Computed values

Crystal	Space group	System	Functional	Remark	Result
erbium rhodium silicide ErRh₃Si₂	Imma, no. 74	(011) facet	r2SCAN	-	surface energy σ 2.10 J m-2
La₇TbBi₇IO₃₂	P1, no. 1	-	r2SCAN	4f levels left out	calculated band gap 0.78 eV
MoRu7	P-6m2	-	r2SCAN	-	mass density 12.15 g/cm³; decomposition energy ΔEd (compound minus competing phases) -11 meV per atom; crystal binding energy relative to isolated atoms 6.25 eV atom⁻¹; electronic DOS g(EF) 0.75 per eV per atom
SrWO4	I41/amd	-	r²SCAN+rVV10	-	net magnetization 0.00 μB per atom
K4Nb6O13	I4/mmm	-	r2SCAN	-	enthalpy of formation -2.58 eV atom⁻¹
Cu₂SbTe₂	Pnma, no. 62	-	r2SCAN	-	mass density 6.23 g/cm³; decomposition energy ΔEd (compound minus competing phases) 12 meV per atom; crystal binding energy relative to isolated atoms 3.05 eV atom⁻¹; electronic DOS g(EF) 0.50 per eV per atom
Na₆SeS₅	P6̄2m, no. 189	-	r²SCAN+rVV10	-	mass density 2.38 g/cm³; decomposition energy ΔEd (compound minus competing phases) 3 meV per atom; crystal binding energy relative to isolated atoms 3.08 eV atom⁻¹
CsVO2Cl2	Pnma	(010) surface	r²SCAN+rVV10	-	surface energy σ 0.20 J m-2